We ran PET-MAD-S 1.6 (machine-learned potential) on MoTi3Zr2C6 (P4/mmm) and found that its lowest q = 0 optical phonon frequency ν_opt (minus sign if imaginary) is 96.18 cm^-1.

We ran MACE-MPA-0 (machine-learned potential) on tetragonal strontium tin oxide (I4/mcm) and found that its frequency of the highest optical mode at Γ in the computed cell is 714.1 cm^-1.

We ran HSE12 on AlAuPt2 (P4/mmm) (constrained to the Pt2CuAl lattice) and found that its calculated bandgap is 0.0 eV.

When Sr3AlO (Pm-3m) is calculated with GGA-PBEsol, the N(E) within ~0.2 eV of EF is 1.022 states/eV per atom, the shear modulus (VRH average) is 19.18 GPa, the E_VRH is 50.09 GPa, the C11 is 54.08 GPa, the C12 is 37.50 GPa and the C44 is 33.25 GPa.